| formula | space group | case | theory | remark | result |
|---|---|---|---|---|---|
| ScAl | No. 221 | isolated 0.24 nm thick (110) slab, 1-atomic-layer slab, [1-10] transport direction, 300 K | RPBE on rescaled r2SCAN geometries | not checked against measurements; the relaxation wasn't fully converged | ballistic Landauer conductance per unit width at μ − EF = -0.2 eV 2.88 G₀/nm; ballistic Landauer conductance per unit width at μ − EF = -0.1 eV 2.33 G₀/nm; ballistic Landauer conductance per unit width at μ − EF = +0.1 eV 1.56 G₀/nm; ballistic Landauer conductance per unit width at μ − EF = +0.2 eV 1.64 G₀/nm |
| amorphous SiO2 surface with 1.4 free OH/nm² | - | etch step (*O)SiF3 + HCl(g) → *OH + SiClF3(g) (HCl breaking the last Si-O back bond; once the site has reacted with 2 HF), at the Si atom initially coordinated to three F at 1.56, 1.57 and 1.58 Å and one O at 1.59 Å, breaking the 1.59 Å bond, 1.45 nm² supercell | r2SCAN+rVV10 | one patch of a glass that a learned potential made; one site of one small amorphous model; the surface is metastable, as it has a lower form | slab valence band maximum (VBM) including surface states, relative to vacuum, before reaction -8.31 eV; lowest unoccupied level of the slab relative to the vacuum level before reaction -2.38 eV; position of the slab's highest occupied electronic level after the step and loss of any gaseous product (vacuum level set to zero) -8.30 eV; bottom of the slab's unoccupied states relative to vacuum at the end of the step, with any evolved gas removed -2.33 eV |
| Cu2O | No. 224 | Ar_i diffusion, path: the lowest for long-range travel, charge 0 | PBEsol | not a true saddle in this method; an unconfirmed saddle; depends on the cell's size; not checked against measurements | minimum eigenvalue of ΔPij = Pij(saddle) − ⟨Pij(ground state)⟩, averaged over orientations, P being the elastic dipole tensor (positive for expansion) -15.0 eV; ΔP2 (ΔP1 ≤ ΔP2 ≤ ΔP3), principal values of the saddle-point elastic dipole minus the orientation-averaged ground-state dipole, positive = expansive -14.0 eV; ΔP_max, largest principal elastic dipole of the transition state after subtracting the orientation-averaged ground-state dipole (positive for dilatation of the crystal) -7.0 eV |
| β-Si3N4(0001) with 6.0 OH and 6.0 NH per nm² | - | etch step (*N)2(*NH)Si(OH) + HF(g) + HF(g) → (*N)(*NH)SiF(OH) + *NH + HF(g) (HF breaking the Si-N back bond (to *N), with a second HF as the proton's relay), 1.50 nm² cell | RPBE//r2SCAN+rVV10 | not checked against measurements; a better way to the gas may need less; the surface is metastable, as it has a lower form | desorption energy of the gas-phase product 0.28 eV |
| bare Ti(0001) | - | Mo atom (in C4MoO4; bonded to 4 C, and to 2 Ti of the surface) of reacted Mo(CO)6 (split into C4MoO4 (on Ti), C (on Ti), O (on Ti) and CO (on Ti)), coverage 0.84 per nm² | PBEsol ΔSCF on r2SCAN+rVV10 geometries | its lab check passed, but had no case like this; its calibration, in a metal, may not carry over; other products may be lower; less sure for a transition metal in a compound | Mo 3d5/2 BE (vs. EF, one-point calibration to experiment) 227.79 eV |
| trigonal LiNbO3 | - | Re on the Li site (Re_Li) | DD-RSH-CAM | - | Re–O nearest-neighbour bond length for charge +3 2.01 Å; magnitude of the Re displacement from its lattice site for defect charge +3 0.19 Å; Re–O nearest-neighbour bond length for charge +2 2.03 Å; magnitude of the Re displacement from its lattice site for defect charge +2 0.37 Å; Re–O nearest-neighbour bond length for charge 0 2.09 Å; magnitude of the Re displacement from its lattice site for defect charge 0 0.44 Å |
| wurtzite ZnO | No. 186 | Au on the Zn site (Au_Zn), charge state +1, off-center Au, free-carrier scattering neglected, defect concentration 1×10²⁰ cm⁻³ | HSE06 (partly with r2SCAN force constants) + T-matrix and Boltzmann transport | the same calculation in r2SCAN missed its lab check on dopants that give free carriers; the defect's scattering is probably a little low | lattice thermal conductivity perpendicular to the c axis at 300 K 27.0 W m⁻¹ K⁻¹; c-axis lattice thermal conductivity κL at 300 K 29.9 W m⁻¹ K⁻¹ |
| wurtzite GaN | - | K on the Ga site (K_Ga), charge -2, atom: N with 3 Ga at 1.85 to 1.86 Å and 1 K at 2.41 Å, 2.4 Å from the defect | PBEsol ΔSCF on r2SCAN geometries | such values missed their lab check | N 1s BE shift vs. pristine crystal -2.01 eV |
| a Si vacancy near the interface of Al2O3 on 4H-SiC(0001) | - | 0.8 Å into the 4H-SiC from interface 1, the Si face, (0001), of 4H-SiC against Al2O3, at a site bonded to 3 C + 1 O | HISS | one site in one model; the defect moves or rebonds away from this site; includes a wider rearrangement of the stack; a broken-symmetry spin state; the same calculation in HSE06 missed its lab check | effective correlation energy U_eff at charge state 0 -1.24 eV; effective correlation energy U_eff at charge state -1 0.97 eV |
| cluster of 5 Nb atoms on Ag(111) | - | lowest-energy isomer identified, without surface reaction | r2SCAN+rVV10 | this method missed its lab check | per-atom dissociation energy of the supported cluster into isolated adatoms 2.20 eV; binding energy of one atom to the rest of the adsorbed cluster, relative to an isolated adatom (positive if bound) 2.52 eV; energy per metal atom referenced to the bulk phase of the metal 2.00 eV; E_bind per atom, free-atom reference (positive = stable) 4.76 eV; energy required to break up into separate 3- and 2-atom clusters on the surface 2.70 eV |
| Si(OH)3–CH3 + HF2⁻(aq) (Si–C cleavage, low-k SiCOH cluster model) | - | no additional explicit waters, 1 M etchant, associative pathway | r2SCAN-D4/SMD//B3LYP-D4 | this method missed its lab check; with so few waters the separated reactants lie too high, so the etchant seems too reactive | complexation free energy at 25 °C (reactant complex minus separated reactants) -12.0 kJ/mol; free energy of the Si–F bond-forming transition state TS1 relative to the isolated reactants at 25 °C 51.7 kJ/mol; ΔGIM relative to the sum of the isolated reactants (adduct intermediate, T = 25 °C) 24.5 kJ/mol; G_rel(TS2) at 25 °C (Si–C bond rupture and H transfer, separated reactants = 0) 123.0 kJ/mol; free energy of the product complex with respect to the isolated reactants at 25 °C -116.3 kJ/mol |
| reaction Rh(C2H4)2(acac)* → Rh(CH3C(O)CHC(CH2)O)(C2H4)2* + H* on Rh(211) precovered with 7.9 O per nm² | - | 1.78 nm² cell, acac: acetylacetonate | rev-vdW-DF2 | this method missed its lab check on clean surfaces' barriers; the surface itself rearranges | reaction barrier measured from the adsorbed reactant 1.53 eV |
| aqueous-phase reaction of HF with SiH2(SiH3)-SiH3 (Si cluster model) that breaks the Si-Si bond | - | +1 explicit H2O, [etchant] = 1 M, associative route | r2SCAN-D4/SMD//B3LYP-D4 | this method missed its lab check; a structure keeps a stray imaginary mode | ΔGIM relative to the sum of the isolated reactants (adduct intermediate, T = 25 °C) 132.0 kJ/mol |
| ZrO2(-111) (monoclinic, hydroxylated, bridging OH at 4.5 nm⁻²) | - | Si atom (in C4H13N2Si; bonded to H and 2 N, and to O of the surface) of the adsorbed product of the step O-H* + SiH(NMe2)3 → O-SiH(NMe2)2* + HNMe2, at a coverage of 0.75/nm² | r2SCAN ΔSCF on r2SCAN+rVV10 geometries | not checked against measurements; the product may have lower forms | Si 2p3/2 core-level shift relative to Si bonded to H and 3 N in gas-phase SiH(NMe2)3 -0.14 eV; initial-state part of the Si 2p3/2 shift (relative to Si bonded to H and 3 N in gaseous SiH(NMe2)3) 0.88 eV; final-state (screening) part of the Si 2p3/2 shift (relative to Si bonded to H and 3 N in gaseous SiH(NMe2)3) -1.02 eV |
| AlN | No. 186 | Mg interstitial at the c-screw threading dislocation, Burgers vector b = [0001], ξ ∥ [0001], most stable core structure found, defect spacing of 10.0 Å along the dislocation line | HSE06 on r2SCAN geometries | the same calculation in r2SCAN missed its lab check in Si; the core shifts or is rebuilt, so it depends on the defects' spacing | segregation energy from the bulk (charge state +2) to the dislocation core (charge state 0), Fermi level at mid-gap, sign chosen so that positive means attraction 5.85 eV; dislocation binding energy of the defect with charge +2, positive if attractive 4.30 eV; dislocation binding energy of the defect with charge 0, positive if attractive 9.60 eV; dislocation binding energy of the defect with charge -1, positive if attractive 11.35 eV |
| C_O point defect close to the interface of amorphous SiO2 on amorphous InGaZnO4 | - | 1.7 Å into the a-InGaZnO4 from interface 1 | HISS | one site in one model; the glass itself may hold the carrier; includes a wider rearrangement of the stack; an unsure charge correction; the same calculation in HSE06 missed its lab check | defect level (+4/+2) above EV of a-InGaZnO4 3.49 eV |
| amorphous Ga-Zn oxide (Ga:Zn = 1:5) | - | O atom (bonded to 4 Zn; 3.58 Å from the defect) at interstitial H (charge -1; as a hydroxyl; nearest metals Zn at 2.4 Å, Zn at 2.5 Å, Zn at 2.5 Å, Zn at 2.6 Å and Ga at 2.8 Å) | LAK on r2SCAN geometries | such values missed their lab check; a learned potential made the glass; metals trap two of the electrons, and in HSE06 such forms are almost never as stable as charge +1; includes a lasting rearrangement of the glass | C_Q (e²qQ/h) of ¹⁷O -2.18 MHz |
| fully NH-covered TiN(111), with NH on the N sites that continue the bulk lattice | - | Si atom (in SiH3; bonded to 3 H, and to N of the surface) of the adsorbed product of the step N-H* + SiH3(NiPr2) → N-SiH3* + HNiPr2, at a coverage of 1.08/nm² | r2SCAN on r2SCAN+rVV10 geometries | an idealized termination; the product may have lower forms; the hole is probably overscreened in this small cell | Q_Bader of Si (final state, incl. core-hole charge) 2.10 e; change in adsorbate Bader electron population from the ground state to the core-hole state (overestimates electron transfer) 0.59 |
| Al3Sc | No. 221 | L1₂ structure, superimposed hydrostatic pressure of 8 GPa, [111] tension, other stresses relaxed, stress and strain relative to the pressurized cell | r2SCAN | - | relative change in volume ΔV/V0 under 30% tensile strain 24.4 %; relative change in volume ΔV/V0 under 32.5% tensile strain 26.6 %; relative change in volume ΔV/V0 under 35% tensile strain 28.9 % |
| amorphous Ga-Zn oxide (Ga:Zn = 2:1) | - | O atom (bonded to 2 Ga and 1 Zn; 2.95 Å from the defect) at an O vacancy (charge +2; the missing O was bonded to 3 Ga; nearest metals Ga at 2.3 Å, Ga at 2.4 Å, Ga at 2.7 Å, Zn at 2.9 Å and Ga at 3.1 Å) | r2SCAN | such values missed their lab check; a learned potential made the glass; includes a lasting rearrangement of the glass | C_Q (e²qQ/h) of ¹⁷O 5.46 MHz; quadrupolar asymmetry parameter ηQ 0.59 |
| loss of one H atom from adsorbed CHCHCHCH to the Hf/N-terminated HfN(100) surface, leaving CHCHCCH* and H* | - | - | harmonic transition-state theory on rev-vdW-DF2 | this method missed its lab check on barriers | log10 of the forward rate constant in s⁻¹ at 200 °C 0.7; log10 of the forward rate constant in s⁻¹ at 300 °C 2.9; log10 of the forward rate constant in s⁻¹ at 400 °C 4.5; log10 of the site-normalized backward rate constant in s⁻¹ at unit coverages, 300 °C 5.7 |
| reaction Ti(N(CH3)2)4(g) + SiH3CH3(g) → TiSi(s) + 4 CH3NCH2(g) + 3 H2(g) + CH4(g) | - | - | CCSD(T) with measured sublimation enthalpies and rev-vdW-DF2's formation energy of the solid | - | heat of reaction at 298 K (ΔH) 3.94 eV |
| BCl3 adsorbed on Co(0001), with a full layer of H in fcc hollows | - | coverage 1.19 per nm², intact | r2SCAN+rVV10 | not checked against measurements | energy of adsorption, negative when adsorption is favorable -0.40 eV |
| clean m-HfO2(001) | - | O atom (bonded to C, and to Hf of the surface) of intact adsorbed CO2, at a coverage of 0.95/nm² | r2SCAN ΔSCF on r2SCAN+rVV10 geometries | its lab check passed, but had no case like this; the surface is metastable, as it has a lower form | BE(O 1s) relative to E_vac of the surface prior to adsorption (single-line experimental calibration) 538.04 eV; ΔEB(O 1s) relative to the substrate line 2.00 eV; O 1s initial-state shift vs. the substrate line 0.89 eV; screening component of the substrate-referenced oxygen 1s binding-energy shift 1.11 eV |